{"formula": "Al₂IrSr", "sg": "No. 160", "case": "Mössbauer signal from 193Ir nuclei", "xc": "DFT (r2SCAN)", "quadrupolar splitting for Ir [mm/s]": 3.75, "V_zz(Ir) [×10²¹ V/m²]": 24.3, "η_Q(Ir)": 0.00}
{"formula": "Au₂Pd₆Mg", "sg": "No. 136", "case": "Mössbauer signal from 197Au nuclei", "xc": "DFT (r2SCAN)", "quadrupolar splitting for Au [mm/s]": -0.70, "V_zz(Au) [×10²¹ V/m²]": -6.53, "η_Q(Au)": 0.22}
{"formula": "HfAuRbTe₃", "sg": "No. 11", "case": "Mössbauer signal from 197Au nuclei", "xc": "r²SCAN+rVV10", "quadrupolar splitting for Au [mm/s]": 0.45, "V_zz(Au) [×10²¹ V/m²]": 3.87, "η_Q(Au)": 0.76}
{"formula": "AuLa₂Se", "sg": "No. 63", "case": "Mössbauer signal from 197Au nuclei", "xc": "r²SCAN+rVV10", "quadrupolar splitting for Au [mm/s]": -3.51, "V_zz(Au) [×10²¹ V/m²]": -30.3, "η_Q(Au)": 0.75}
{"formula": "SrCaIrZn", "sg": "R3m", "case": "193Ir Mössbauer spectrum", "xc": "r²SCAN+rVV10", "quadrupolar splitting for Ir [mm/s]": 1.99, "V_zz(Ir) [×10²¹ V/m²]": 12.9, "η_Q(Ir)": 0.00}
{"formula": "AuPtNb", "sg": "No. 63", "case": "Mössbauer signal from 197Au nuclei", "xc": "DFT (r2SCAN)", "quadrupolar splitting for Au [mm/s]": 0.62, "V_zz(Au) [×10²¹ V/m²]": 5.46, "η_Q(Au)": 0.63}
{"formula": "IrCoZr₄", "sg": "No. 97", "case": "Mössbauer signal from 193Ir nuclei", "xc": "DFT (r2SCAN)", "quadrupolar splitting for Ir [mm/s]": -2.67, "V_zz(Ir) [×10²¹ V/m²]": -17.3, "η_Q(Ir)": 0.02}
{"formula": "Au₂V₃Ti₃", "sg": "No. 155", "case": "Mössbauer signal from 197Au nuclei", "xc": "DFT (r2SCAN)", "quadrupolar splitting for Au [mm/s]": -0.26, "V_zz(Au) [×10²¹ V/m²]": -2.47, "η_Q(Au)": 0.00}
{"formula": "Mg3Au2Ga4", "sg": "C2/m", "case": "197Au Mössbauer spectrum", "xc": "DFT (r2SCAN)", "quadrupolar splitting for Au [mm/s]": 3.05, "V_zz(Au) [×10²¹ V/m²]": 28.5, "η_Q(Au)": 0.21}
{"formula": "AuYBaSeS₂", "sg": "No. 63", "case": "Mössbauer signal from 197Au nuclei", "xc": "r²SCAN+rVV10", "quadrupolar splitting for Au [mm/s]": -1.71, "V_zz(Au) [×10²¹ V/m²]": -14.1, "η_Q(Au)": 0.95}
{"formula": "Sn₄AuCu₃Sr₂", "sg": "No. 115", "case": "Mössbauer signal from 197Au nuclei", "xc": "DFT (r2SCAN)", "quadrupolar splitting for Au [mm/s]": -0.31, "V_zz(Au) [×10²¹ V/m²]": -2.88, "η_Q(Au)": 0.00}
{"formula": "Mg3AuZn2", "sg": "P4/mmm", "case": "197Au Mössbauer spectrum", "xc": "DFT (r2SCAN)", "quadrupolar splitting for Au [mm/s]": -0.49, "V_zz(Au) [×10²¹ V/m²]": -4.65, "η_Q(Au)": 0.00}